DFT results

Formula	Symmetry	Case	Method	Remark	Result
AlCaGa2Mg	I-4m2	-	MACE-MPA-0 (machine-learned potential)	-	stiffness matrix element C44 31.09 GPa; isotropic Poisson ratio (VRH) 0.253; longitudinal wave velocity of the polycrystalline aggregate 4.944 km/s; transverse acoustic velocity v_T in polycrystalline form 2.842 km/s; Debye characteristic temperature from elastic data 338.4 K
wurtzite MgSe	P63mc	-	PBEsol on HSE06 bands + SOC	-	mean mobility of electrons over crystal directions at 300 K 295.1 cm²/Vs; basal-plane electron mobility at 300 K 304.9 cm²/Vs; electron mobility μ_e in the c direction at 300 K 275.6 cm²/Vs; longitudinal electron mobility (parallel to stress, 300 K) 304.9 cm²/Vs; average electron mobility perpendicular to the stress at 300 K 290.2 cm²/Vs; hole mobility at 300 K averaged over x, y and z 17.78 cm²/Vs
ilmenite NiO3Ti	R-3	+4.5% uniaxial strain parallel to [1-100]	DFT-HSE06	not the ground state	calculated band-gap energy 4.05 eV
Pt4S2Se5Te	P3m1	+1.5% biaxial strain in the (0001) plane, other dimensions held	sX-LDA	-	calculated band-gap energy 0.00 eV
HS2Ta	R3m	-	rev-vdW-DF2	-	average electron effective mass 0.66 mₑ
AgCaSbSr	F-43m	-	DFT-HSE06	-	calculated band-gap energy 0.19 eV
MgSc2In	Pmmm	-	MS-B86bl	doubtful	Fermi velocity averaged over the Fermi surface 2.468 10⁵ m/s
AlCa3N	Pm-3m	in the unit cell of Ca3GaN	DFT-r2SCAN	-	lowest optical phonon frequency at Γ (imaginary shown as negative) 154.8 1/cm; electron-phonon mass enhancement parameter λ 0.280; mean free path l_e of conduction electrons at 300 K 6.396 nm